Sb4Te3S3 (space group Pmc21) / r2SCAN+rVV10 / net moment: 0.00 μB per atom
Zn₂VO₄ (space group Imma, #74) / r2SCAN+U / net moment: 0.00 μB per atom
Ta₂N (space group P4₂/mnm, #136) / r2SCAN meta-GGA / net moment: 0.00 μB per atom
TaNi (space group R3̄m, #166) / r2SCAN meta-GGA (remark: the magnetic order is undecided) / net moment: 0.13 μB per atom
CaLaCu₄ (space group Immm, #71) / r2SCAN meta-GGA / net moment: 0.00 μB per atom
Na₈Tl₇Ni₈FeF₄₈ (space group P312, #149) / HSE06 hybrid DFT (remark: the magnetic order is undecided) / net moment: 0.04 μB per atom
BaY2ZnO5 (space group Pnma) / r2SCAN meta-GGA / net moment: 0.00 μB per atom
BaAg2O2 (space group I41/amd) / HSEsol / net moment: 0.00 μB per atom
Fe₂IrSi (space group F4̄3m, #216) / r2SCAN meta-GGA / net moment: 1.28 μB per atom
Sr₈Bi₁₁AsO₃₈ (space group P2, #3) / r2SCANh / net moment: 0.00 μB per atom
Zr3Cu4Si4 (space group Immm) / r2SCAN meta-GGA / net moment: 0.00 μB per atom
CdGa₄Sb₄Se (space group R3m, #160) / HSE06 hybrid DFT / net moment: 0.00 μB per atom
Y₆TcBi₂ (space group P6̄2m, #189) / r2SCAN meta-GGA / net moment: 0.00 μB per atom
Ba₃Sn₂S₇ (space group P2₁/c, #14) / r2SCAN+rVV10 / net moment: 0.00 μB per atom
Chevrel-phase YMo₆Se₈ / r2SCAN meta-GGA / net moment: 0.00 μB per atom
TlAgCd₂Se₄ (space group Cm, #8) / r2SCAN meta-GGA / net moment: 0.00 μB per atom
Ca₃MoO₆ (space group R3, #146) / r2SCAN meta-GGA / net moment: 0.00 μB per atom
Bi6WO12 (space group R-3) / r2SCAN meta-GGA / net moment: 0.00 μB per atom
In₂TeSe₂ (space group I4₁md, #109) / r2SCAN+rVV10 / net moment: 0.00 μB per atom
HfCoP (space group Pnma, #62) / GGA-PBEsol / net moment: 0.00 μB per atom
Al₂SeS₂ (space group I4₁md, #109) / r2SCAN meta-GGA / net moment: 0.00 μB per atom
Pb₃₁FeSe₃₂ (space group Fmm2, #42) / r2SCAN+rVV10 / net moment: 0.00 μB per atom
CrO(PO₄) (space group P4/n, #85) / r2SCAN+U+rVV10 / net moment: 0.14 μB per atom
KZn₁₁ (space group I4₁/amd, #141) / r2SCAN meta-GGA / net moment: 0.00 μB per atom